compound & space group & case & method & remark & result \\
\hline
cubic Mo & Im-3m & large monolayer island on the (211) surface, unreconstructed, Wulff shape at 0 K from the step along [-111], the step along [01-1] (that of faces tilted towards (111)) and the step along [0-11] (that of faces tilted towards (100)) & GGA-PBEsol & the same calculation in r2SCAN+rVV10 missed its lab check; not converged with the slab's thickness or the k-mesh & island width ratio w_max/w_min 1.65; relative contribution of step edges parallel to [-111] to the island perimeter 57 %; fraction of the island perimeter made up of steps along [01-1] (those of vicinal surfaces tilted toward (111)) 22 %; fraction of the island perimeter made up of steps along [0-11] (those of vicinal surfaces tilted toward (100)) 22 % \\
cubic Cu & Fm-3m & large monolayer island on the (110) surface, reconstruction neglected, 2D equilibrium crystal shape at 0 K from ledges along [1-10], [1-12] and [001] & r2SCAN+rVV10 on rescaled PBEsol geometries & this method missed its lab check; not converged with the slab's thickness or the k-mesh; sensitive to numerical error, as the lowest step costs so little & island width ratio w_max/w_min 7.55; relative contribution of step edges parallel to [1-10] to the island perimeter 88 %; relative contribution of step edges parallel to [1-12] to the island perimeter 2 %; relative contribution of step edges parallel to [001] to the island perimeter 10 % \\